Calculated properties

GGA-PBEsol gives rhombohedral PbAg2SrCl6 in R-3 (+0.75% uniaxial strain parallel to [1-100]) an elastic strain energy of 0.081 meV atom⁻¹ and a stress along the uniaxial loading direction (positive for tension) of 0.122 GPa.